{"compound": "Cu4Ti3", "space_group": "I4/mmm, no. 139", "method": "DFT-PBEsol", "remark": "the magnetic order is undecided", "magnetic moment per atom [Bohr magnetons per atom]": 0.00}
{"compound": "MoNbTi", "space_group": "Fmm2, no. 42", "method": "r²SCAN+rVV10", "magnetic moment per atom [Bohr magnetons per atom]": 0.00}
{"compound": "Cu3Er2RbSe5", "space_group": "Cmcm, no. 63", "method": "DFT (r2SCAN)", "remark": "4f moments left out", "magnetic moment per atom [Bohr magnetons per atom]": 0.00}
{"compound": "Bi7V24SbO72", "space_group": "C2", "method": "DFT (r2SCAN)", "magnetic moment per atom [Bohr magnetons per atom]": 0.00}
{"compound": "dicobalt silicide", "space_group": "Pnma, no. 62", "method": "DFT-PBEsol", "remark": "the magnetic order is undecided", "magnetic moment per atom [Bohr magnetons per atom]": 0.14}
{"compound": "Y2C2Te", "space_group": "C2/c", "method": "r²SCAN+rVV10", "magnetic moment per atom [Bohr magnetons per atom]": 0.00}
{"compound": "KYP2O7", "space_group": "C2/c", "method": "DFT (r2SCAN)", "magnetic moment per atom [Bohr magnetons per atom]": 0.00}
{"compound": "columbite calcium metaniobate", "method": "r²SCAN+rVV10", "magnetic moment per atom [Bohr magnetons per atom]": 0.00}
{"compound": "LuScN2", "space_group": "R-3m", "method": "PBE0", "magnetic moment per atom [Bohr magnetons per atom]": 0.00}
{"compound": "WNb2Ba4O12", "space_group": "R3m, no. 160", "method": "DFT (r2SCAN)", "magnetic moment per atom [Bohr magnetons per atom]": 0.00}
{"compound": "ZrNF", "space_group": "Pmmn", "method": "optB86b-vdW", "magnetic moment per atom [Bohr magnetons per atom]": 0.00}
{"compound": "Th3P4-type La3Se4", "method": "r²SCAN+rVV10", "magnetic moment per atom [Bohr magnetons per atom]": 0.00}
{"compound": "Pt8Y3Rb", "space_group": "R3m, no. 160", "method": "DFT-PBEsol", "magnetic moment per atom [Bohr magnetons per atom]": 0.00}
{"compound": "ZnYPO", "space_group": "R-3m, no. 166", "method": "DFT (r2SCAN)", "magnetic moment per atom [Bohr magnetons per atom]": 0.00}
{"compound": "TiSCl", "space_group": "Pmmn, no. 59", "method": "r²SCAN+rVV10", "magnetic moment per atom [Bohr magnetons per atom]": 0.33}
{"compound": "ZnAg4Ge2S7", "space_group": "Cc, no. 9", "method": "hybrid DFT (HSE06)", "magnetic moment per atom [Bohr magnetons per atom]": 0.00}
{"compound": "Bi2O2(SO4)", "space_group": "Pnma", "method": "r²SCAN+rVV10", "magnetic moment per atom [Bohr magnetons per atom]": 0.00}
{"compound": "Ti4Y3ErSi2O18", "space_group": "P2_1, no. 4", "method": "DFT (r2SCAN)", "remark": "4f moments left out", "magnetic moment per atom [Bohr magnetons per atom]": 0.00}
{"compound": "Ni2Zn3Ge", "space_group": "Fd-3m", "method": "revTPSS", "magnetic moment per atom [Bohr magnetons per atom]": 0.00}
{"compound": "Y2BaSe3", "space_group": "P-3m1, no. 164", "method": "r²SCAN+rVV10", "magnetic moment per atom [Bohr magnetons per atom]": 0.00}
{"compound": "BT4", "space_group": "Pmmn, no. 59", "method": "r²SCAN+U", "magnetic moment per atom [Bohr magnetons per atom]": 0.00}
{"compound": "RuNiTh2", "space_group": "Fm-3m, no. 225", "method": "DFT (r2SCAN)", "magnetic moment per atom [Bohr magnetons per atom]": 0.00}
{"compound": "ZnLa3O", "space_group": "Cmcm, no. 63", "method": "r²SCAN+rVV10", "magnetic moment per atom [Bohr magnetons per atom]": 0.00}
{"compound": "Mg31NaGe16", "space_group": "I-43m, no. 217", "method": "B3LYP", "magnetic moment per atom [Bohr magnetons per atom]": 0.00}
{"compound": "Ge8Te7Se", "space_group": "R3m, no. 160", "method": "r²SCAN+rVV10", "magnetic moment per atom [Bohr magnetons per atom]": 0.00}
{"compound": "Be3Mo2B2", "space_group": "Cmmm, no. 65", "method": "DFT (r2SCAN)", "magnetic moment per atom [Bohr magnetons per atom]": 0.08}
{"compound": "NbPSe", "space_group": "Immm", "method": "DFT (r2SCAN)", "magnetic moment per atom [Bohr magnetons per atom]": 0.00}
{"compound": "calcite-type indium(III) borate", "space_group": "R-3c, no. 167", "method": "DFT (r2SCAN)", "magnetic moment per atom [Bohr magnetons per atom]": 0.00}
{"compound": "Ni2Sc3", "space_group": "P-1, no. 2", "method": "DFT (r2SCAN)", "magnetic moment per atom [Bohr magnetons per atom]": 0.00}
{"compound": "Sn8Be7AgAs16", "space_group": "I-4, no. 82", "method": "r²SCANh", "magnetic moment per atom [Bohr magnetons per atom]": 0.00}
{"compound": "BiAu3Sr2", "space_group": "Fmmm, no. 69", "method": "DFT (r2SCAN)", "magnetic moment per atom [Bohr magnetons per atom]": 0.00}
{"compound": "Sm3Hg5Cd", "space_group": "P63/mcm", "method": "DFT (r2SCAN)", "remark": "4f moments left out", "magnetic moment per atom [Bohr magnetons per atom]": 0.00}